DFT results

PBE predicts that a (1 1 0)-oriented zinc-blende SnC surface (film thickness: 7.2 Å, termination: H) has a distance between the film's outermost nuclei other than H of 5.379 Å and a shortest distance between two atoms other than H of 2.178 Å. r2SCAN predicts that the (0001) surface of hexagonal-diamond Ge [P63/mmc] (13.2 Å film, hydrogen-capped) has a distance between the film's outermost nuclei other than H of 10.63 Å and a shortest distance between two atoms other than H of 2.438 Å. PBEsol gives a (1 0 0)-oriented Si3GeSn2 surface [No. 44] (film thickness: 4.1 Å, termination: H) a distance between the film's outermost nuclei other than H of 2.341 Å and a shortest distance between two atoms other than H of 2.333 Å. r2SCAN predicts that a (1 1 0)-oriented SnSiGe2 surface [No. 122] (film thickness: 4.2 Å, termination: H) has a distance between the film's outermost nuclei other than H of 2.165 Å and a shortest distance between two atoms other than H of 2.380 Å.